DFT results

amorphous hydrogenated silicon carbonitride (a-SiCN:H) containing 21 at.% hydrogen (Si₄₆N₃₂C₂₆H₂₈ model), one Xe atom, at one cell's bottleneck, centred 2.21 Å from the nearest atom of the undisturbed glass, closest contact Xe to H 2.54 Å by r²SCAN+rVV10 (remark: not checked against measurements; the glass is a bond-switching model; bonds of the glass change; the gas only turns or shifts at the saddle; counted from a lower form of the glass) → percolation barrier for diffusion through the glass, measured from the deepest site 4.69 eV
amorphous SiBCN with 8% H (modelled as Si28B24N54C8H10), one NH3 molecule, at one cell's bottleneck, in a ring of 6 Si, 3 B, 2 C and 7 N atoms, centred 1.44 Å from the nearest atom of the undisturbed glass, closest contact N to H 1.99 Å by PBE0-D3(BJ) on r²SCAN+rVV10 geometries (remark: not checked against measurements; the glass is a bond-switching model; for the intact gas, which may also react with the glass; counted from a lower form of the glass) → percolation barrier for diffusion through the glass, measured from the deepest site 3.09 eV